DFT results

Mg at the Σ3 (111)[1-10] symmetric tilt grain boundary in bcc W, taking the place of tungsten atoms, 2.87 solute atoms per square nanometre | LAK + Landauer transport (remark: the same calculation in r2SCAN missed its lab check on pure metals' clean boundaries; the functionals differ widely on the added resistance; may not be converged) | excess specific resistance relative to the clean boundary: 0.21 fΩ m² | areal resistance: 1.89 fΩ m² | R̄: 58.2 % | area-normalized Landauer conductance: 0.3083 ×10¹⁵ S/m²
Mg in fcc Ir (at the Σ5 (001) twist GB), taking the place of iridium atoms, 1.35 solute atoms per square nanometre | LAK + Landauer transport (remark: the same calculation in r2SCAN missed its lab check on pure metals' clean boundaries; may not be converged) | excess specific resistance relative to the clean boundary: 0.11 fΩ m² | areal resistance: 0.733 fΩ m² | R̄: 59.4 % | area-normalized Landauer conductance: 0.8096 ×10¹⁵ S/m²